When the reaction Ru(acac)3* → Ru(acac)2* + acac* on Al-terminated RuAl(100) precovered with 1.2 acac per nm² (1.61 nm² cell, acac: acetylacetonate) is calculated with optB88-vdW//rev-vdW-DF2 (remark: the same calculation in rev-vdW-DF2 missed its lab check on clean surfaces' barriers; the path may rise further; only an estimate, as no saddle converged), the activation barrier from the adsorbed reactant is 0.00 eV. When the CTB on (111) in Si (space group Fd-3m, #227) (ε<sub>xx</sub> = ε<sub>yy</sub> = −2% with x and y in the plane, one per 35 Å in a periodic cell) is calculated with r²SCAN (remark: not checked against measurements; a shift away from the gap comes only from the repetition), the theoretical band gap narrowing is -0.038 eV, the valence band edge relative to the perfect crystal's is 0.027 eV and the conduction band edge relative to the perfect crystal's is 0.065 eV. When cyclo[C(CHCH<sub>2</sub>)CHCHCHCHCH]* → cyclo[C(CHCH)CHCHCHCHCH]* + H* on Mo(111) is calculated with optB88-vdW//rev-vdW-DF2 (remark: not checked against measurements), the reaction energy (each species adsorbed separately) is 0.05 eV. When a Zn atom (bonded to 4 O; 2.67 Å from the defect) at an O vacancy holding one H (charge +1; as H on metal; the missing O was bonded to 1 In, 1 Ga and 1 Zn; nearest metals Ga at 2.0 Å, In at 2.1 Å, Zn at 2.7 Å, In at 3.1 Å and Ga at 3.4 Å) in amorphous InGaZnO4 (cooled at 270 K/ps) is calculated with r²SCAN (remark: not checked against measurements; a learned potential made the glass; without the cell's charged background, about 0.2 eV higher per unit of positive charge; with the core hole its sign may differ), the initial-state Zn 1s binding-energy shift (relative to its element's mean in the defect-free film) is 0.40 eV and the initial-state Zn 1s binding-energy shift (relative to the same atom without the defect) is 0.52 eV. When tetragonal (P42/nmc) HfO<sub>2</sub>:Cr with Cr at a cation-site fraction of 6.25% and compensating V_O at an O-site fraction of 1.56% (fully relaxed, single Hf<sub>30</sub>Cr<sub>2</sub>O<sub>63</sub> SQS) is calculated with HSE (remark: not checked against measurements; the tetragonal cell is distorted, and is tetragonal only on average), the theoretical band gap (counting any defect levels) is 4.22 eV. When an MFM capacitor at 0 V (ferroelectric: Pca21 HfO<sub>2</sub> (111), both electrodes: N-terminated VN (111)) (6-cation-layer film, NaCl-type VN coherently strained to it, single domain, atomically abrupt interfaces, cubic fluorite as the polarization reference) is calculated with r2SCAN+rVV10 (remark: the same calculation in HSE06 missed its lab check; the electrode is strained by up to 7.3%; an electrode reconstructed; sensitive to the k-mesh; sensitive to spin), the electron barrier (interface that the polarization points away from) is 1.63 eV, the electron barrier (interface that the polarization points toward) is 1.83 eV, the hole barrier (interface that the polarization points away from) is 3.34 eV and the hole barrier (interface that the polarization points toward) is 3.13 eV. We ran r²SCAN on Ti at the coincidence interface of Ru(0001) with β-Si<sub>3</sub>N<sub>4</sub>(0001) (solute coverage 1 atom per 1.58 nm², 25:3 coincidence cell, 30° rotation, Si<sub>3</sub>N<sub>4</sub> strained 2.6% and 2.6%) (remark: this method missed its lab check; an idealized interface, with no sites tried inside the Si3N4) and found that its Rice-Wang change in the work of separation per solute atom (negative if embrittling) (solute on the Ru fracture surface) is 0.62 eV and its change in the work of separation per area (solute on the Ru fracture surface) is 0.06 J/m². We ran HSE06 on r2SCAN+rVV10 geometries on In-Ta co-doped m-ZrO<sub>2</sub> (P21/c), 6.25 cat% In and 6.25 cat% Ta (fully relaxed, single Zr<sub>28</sub>In<sub>2</sub>Ta<sub>2</sub>O<sub>64</sub> SQS) (remark: not checked against measurements) and found that its highest filled level relative to the polar Pca21 phase's (aligned at the anions) is -0.01 eV and its lowest empty level relative to the polar Pca21 phase's (aligned at the anions) is -0.20 eV. We ran transition-state theory on r2SCAN+rVV10 on the reaction Al-O + NH3 → Al-NH2 + H-O of one molecule with one Al-O bond in Al<sub>2</sub>O<sub>3</sub> in the amorphous state (one representative bond, d(Al–O) = 1.77 Å, forming ∠Al–O–Al = 115° and 118°, attacked Al bound to 4 O, leaving O to 3 Al) (remark: not checked against measurements; a learned potential made the glass; other bonds change too; may be several orders of magnitude too high; the search is unsure in glasses with a metal; includes the molecule's move from another atom, where it may react more easily; rough, as the saddle's unstable mode wasn't resolved; the attacked bond doesn't fully break; a higher saddle may lie on the way; no tunnelling or back reaction) and found that its log10 of the rate constant in s⁻¹ (once the molecule is beside the bond, 25 °C) is -10.0. We ran transition-state theory on HSE06-D3(BJ)//r2SCAN+rVV10 on the reaction O-[C4H12NSi]* + Hf(NMe2)4 → O-Hf(NMe2)3* + [C4H12NSi]NMe2 (Hf(NMe2)4 = tetrakis(dimethylamido)hafnium) at a full inhibitor layer of bis(dimethylamino)dimethylsilane (bound by SiMe2(NMe2)2 + H* → SiC4H12N* + C2H7N; 1.4 per nm²) on Cu native-oxide surrogate, Cu<sub>2</sub>O(100) with 5.6 bridging OH per square nanometer (10 Pa gas pressure, 1.43 nm² cell) (remark: not checked against measurements; a higher saddle may lie on the way; an unconfirmed saddle; other bonds change too; with estimated vibrations) and found that its log10 of the net rate per site in s⁻¹, ignoring competing reactions (150 °C) is -17.5, its log10 of the net rate per site in s⁻¹, ignoring competing reactions (250 °C) is -15.2 and its log10 of the net rate per site in s⁻¹, ignoring competing reactions (350 °C) is -13.6. We ran r2SCAN + spin-orbit coupling on LaPt<sub>2</sub>B<sub>2</sub>C (space group I4/mmm, #139) (DFT-r2SCAN optimised crystal structure) and found that its ballistic conductance per area (across the (001) plane) is 0.460 ×10¹⁵ S/m², its ballistic conductance per area (across the (100) plane) is 0.503 ×10¹⁵ S/m², its ballistic conductance per area (across the (110) plane) is 0.531 ×10¹⁵ S/m², its ballistic conductance per area (across the (101) plane) is 0.500 ×10¹⁵ S/m² and its ballistic conductance per area (across the (111) plane) is 0.528 ×10¹⁵ S/m². We ran r2SCAN+rVV10 on one Cu atom on a free-standing pristine MoSe<sub>2</sub> monolayer with the trigonal prismatic 1H structure (at its adsorption site) (remark: this method missed its lab check) and found that its distance from the sheet's mid-plane is 2.87 Å. We ran rev-vdW-DF2 on cyclo[CCHCHCHCH] adsorbed on Co/Si-terminated CoSi2(110) and found that its net Bader charge on the adsorbate is -1.21 e, its work function change on adsorption (one adsorbate per 1.21 nm²) is -0.39 eV and its highest harmonic wavenumber of the adsorbate is 3132 cm-1. We ran rev-vdW-DF2 on r2SCAN+rVV10 geometries on the reaction Si-O + HF → Si-F + H-O of one molecule with one Si-O bond in a-SiO<sub>2</sub> (1 OH per 6 Si, Si<sub>36</sub>O<sub>75</sub>H<sub>6</sub> supercell) (for one representative 1.62 Å Si–O bond, attacked Si coordinated by 4 O, leaving O by 2 Si, Si–O–Si angle 131°) (remark: barely checked against measurements; the glass is a bond-switching model; probably about 0.2 eV too low, to judge by coupled cluster on molecules; the attacked bond doesn't fully break) and found that its transition-state energy (relative to the free gas and the empty glass) is 0.97 eV and its activation barrier (from the molecule's lowest state beside the bond) is 0.65 eV. When a Ga atom (bonded to 5 O; to 4 O without the defect; 2.53 Å from the defect) at interstitial H (charge -1; as a hydroxyl; nearest metals Zn at 2.4 Å, Ga at 2.5 Å, Zn at 2.6 Å, In at 2.8 Å and In at 3.0 Å) in amorphous In-Ga-Zn-O (In:Ga:Zn = 5:1:6) is calculated with HSE06 on r2SCAN geometries (remark: such values missed their lab check; a learned potential made the glass; it may ionize in a larger cell; metals trap two of the electrons, and in HSE06 such forms are almost never as stable as charge +1), the quadrupole coupling C_Q of ⁷¹Ga is 18.9 MHz. When an isolated Cu adatom on Ru(0001) covered with 0.25 ML of C is calculated with transition-state theory on RPBE with r2SCAN+rVV10's prefactor (remark: not checked against measurements; the added element's arrangement is assumed), the rate per path of hopping in the easiest direction (25 °C) is 9.1e+08 s⁻¹, the rate per path of hopping in the easiest direction (100 °C) is 4.6e+09 s⁻¹, the rate per path of hopping in the easiest direction (250 °C) is 2.9e+10 s⁻¹ and the rate per path of hopping in the easiest direction (400 °C) is 8e+10 s⁻¹. We ran r2SCAN+rVV10 on the reaction O-H* + (O)2Sn(NMe2)2* → (O)3Sn(NMe2)* + HNMe2 (later ligand exchange; following O-H* + Sn(NMe2)4 → O-Sn(NMe2)3* + HNMe2 and then O-H* + O-Sn(NMe2)3* → (O)2Sn(NMe2)2* + HNMe2; the grafted Sn is bonded to two O of the surface) on hydroxylated rutile SnO2(110), with 4.7 terminal OH and 4.7 bridging OH per nm² (1.29 nm² cell) (remark: not checked against measurements; charge probably enters the slab's conduction band, so it's sensitive to the k-mesh and method; sensitive to the slab's thickness; the proton has already passed before the step; the starting fragment isn't quite the equation's) and found that its reaction energy (to the adsorbed products, before desorption) is 1.47 eV and its desorption energy of the gaseous product is 0.52 eV. We ran rev-vdW-DF2 on single-layer InSe stacked on polar single-layer Ga<sub>2</sub>Te<sub>3</sub> with the α-In<sub>2</sub>Se<sub>3</sub> structure ((1×1) on (1×1), polar sheet strained to be commensurate, its out-of-plane polarisation away from the InSe stacked on its six-fold coordinated side) (remark: not checked against measurements; rough, as the gap is nearly or fully closed) and found that its interlayer binding energy is 17.52 meV/Å², its interlayer spacing between the facing atomic planes is 3.110 Å and its electrostatic potential step (vacuum above minus below) is -0.793 V. When the fcc Ir(111) / C11b MoSi2(110) junction (listed from the bottom up, matched at 3:1 surface cells, strained by up to 2.2%, close-packed rows parallel) is calculated with PBEsol + Landauer transport (remark: the same calculation in r2SCAN missed its lab check on sharp joins of pure metals; an idealized interface; sensitive to the cell, as the crystal has few channels), the specific resistance is 12.1 fΩ m², the mean electron reflection probability (incident from the lower Ir) is 96.9 %, the mean electron reflection probability (incident from the upper MoSi2) is 50.7 % and the Landauer conductance per area is 0.06093 ×10¹⁵ S/m². When tetrakis(dimethylamido)zirconium adsorbed on amorphous Si3N4 with 4.3 NH2 and 4.3 NH per nm² (1.16 nm² cell) is calculated with ωB97M-V//r2SCAN+rVV10 (remark: not checked against measurements; one patch of a glass that a learned potential made; the slab has a lower form), the molecular adsorption energy (negative if bound) is -1.31 eV. When interstitial H next to interstitial N in monoclinic HfO2 (space group P21/c) (charge -1, spin 1/2, about C1 symmetry, nucleus: Hf with 7 O at 2.12 to 2.30 Å, 1 N at 2.21 Å and 1 H at 2.45 Å, 2.21 Å from the atom with the most spin) is calculated with HSE (remark: this charge is never the stable one; the isotropic part lacks core polarization), the principal ¹⁷⁷Hf hyperfine value (smallest in size) is -23.2 MHz, the principal ¹⁷⁷Hf hyperfine value (middle in size) is -23.8 MHz and the principal ¹⁷⁷Hf hyperfine value (largest in size) is -25.1 MHz. We ran HSE06 on r2SCAN geometries on a single Zn impurity atom in a borosilicate glass of composition four B to 15 Si (E<sub>F</sub> − E<sub>VBM</sub> = E<sub>g</sub>/2) (remark: not checked against measurements; the glass is a bond-switching model; no lower charge was tried) and found that its most stable charge state is 0.00 e. We ran r2SCAN with HSE06 band edges on the C<sub>i</sub> defect in ordered Hf<sub>0.5</sub>Zr<sub>0.5</sub>O<sub>2</sub> (space group P-1, #2) (ordered alloy) (remark: a lower state may be missing; a charge may not be stable; such peaks were too low in GaN) and found that its emission peak if radiative (hole capture at charge +1) is 1.85 eV. When Zn/Zr co-substituted wurtzite AlN with cation-site fractions of 4.17% Zn and 4.17% Zr (zero stress, single Al<sub>44</sub>Zn<sub>2</sub>Zr<sub>2</sub>N<sub>48</sub> SQS, lowest-energy unconstrained switching path found, 48 f.u. reversed) is calculated with r²SCAN (remark: not checked against measurements), the switching barrier is 80.6 meV per formula unit. When the reaction Ir(EtCp)(cod)* → Ir(cyclo[CCH2CH2CHCHCH2CH2CH])(EtCp)* + H* on Si-terminated IrSi(011) (axes b < a < c) (cod: 1,5-cyclooctadiene) is calculated with RPBE//rev-vdW-DF2 (remark: the barrier may be too low, as DFT didn't follow the whole path; the barrier may be far too high, as the path may not begin at the reactant's lowest pose; the reactant is unbound in this method, so this means little), the activation barrier from the adsorbed reactant is 0.09 eV. We ran RPBE//rev-vdW-DF2 on CO adsorbed on the Si-terminated NbSi<sub>2</sub>(10-12) surface (remark: the same calculation in rev-vdW-DF2 missed its lab check) and found that its adsorption energy (negative if bound) is -1.02 eV and its formation energy (against CH4(g), H2O(g) and H2(g)) is 1.70 eV. We ran B3LYP-D4/C-PCM on the first transition state in the aqueous cleavage of the Si-O bond of SiF3-OSiH3 (a cluster model of SiO2) by HF2⁻ with NH4⁺ (3 further explicit waters, etchant at 1 mol/L, its parts already together, associative path; at this point: Si-F forms and H transfer) and found that its Si-O distance (bond to the leaving group) is 1.594 Å, its magnitude of the imaginary frequency is 98 cm-1, its Si-F distance (forming bond) is 2.340 Å and its angle between the forming bond and the bond to the leaving group is 81 degrees. We ran GGA-PBEsol on a cluster of 2 Co atoms on the bare RuO<sub>2</sub>(110) surface (lowest in energy among the heaped or upright isomers) (remark: the slab's magnetism may be an artefact) and found that its shortest Co-Co distance within the cluster is 2.05 Å, its shortest distance to a surface O atom is 1.81 Å, its net Bader charge on the cluster is 0.77 e, its net Hirshfeld spin moment on the cluster is 4.1 μB and its adhesion energy against the free cluster frozen in this shape (positive if bound) is 3.49 eV. When the aqueous oxidation of the Si-Ge bond of SiH(GeH3)2-GeH3 (a cluster model of SiGe) by peracetic acid (3 further explicit waters, etchant at 1 mol/L, an alternative to the lowest path found, one-step oxidation) is calculated with PBE0-D3(BJ)/SMD//B3LYP-D4 (remark: this method missed its lab check; ωB97M-V's barriers for Ge and SiGe are far above those from measured etch rates), the Gibbs energy barrier at 25 °C (largest rise from the reactants or any minimum reached first) is 111.3 kJ/mol. We ran RPBE ΔSCF on r2SCAN+rVV10 geometries on a Cl atom (in Cl3OW; bonded to W) of reacted WOCl4 (split into Cl3OW (on Ir) and Cl (on Ir)) on bare Ir(111) (coverage 0.98 per nm²) (remark: not checked against measurements; other products may be lower; a charge-transfer final state, so the main line may lie higher) and found that its core-level Cl 2p3/2 binding-energy shift (relative to Cl bonded to W in gaseous WOCl4, after adding the adsorbate-free surface's work function) is -2.07 eV. When MoCl<sub>3</sub>* dissociation to MoCl<sub>2</sub>* and Cl* on the Mo/N termination of β-Mo<sub>2</sub>N(001) is calculated with RPBE//rev-vdW-DF2 (remark: this method puts whole depositions too far uphill), the reaction energy (each species adsorbed separately) is -0.35 eV. When N2 adsorbed on bare Rh(111) (coverage 1.01 per nm², intact) is calculated with RPBE (remark: the same calculation in r2SCAN+rVV10 missed its lab check), the adsorption energy (negative if bound) is -0.25 eV.